DFT (r2SCAN) predicts that dilute-limit Ti incorporation in ordered W₀.₂₅Mo₀.₇₅ [Fm3̄m] has a solution energy of Ti on the Mo site of -1.03 eV, a solution energy of Ti on the Mo site at saturation of -0.21 eV, a Ti_Mo defect relaxation volume ΔV_rel of -0.4 Å^3 and a binding energy between a vacancy and substitutional titanium on the molybdenum site of -0.18 eV.